DFT results

ZnTe (zinc telluride), Sb_Te, charge state -1 by r2SCAN meta-GGA => Sb off-site displacement Δr 0.00 Å
rhombohedral ZnInGaO4 (indium gallium zinc oxide) (R3m, no. 160), Sb_Zn, ordered configuration, +2 charge state, spin moment 1 μ_B by r2SCAN meta-GGA => Sb off-site displacement Δr 0.05 Å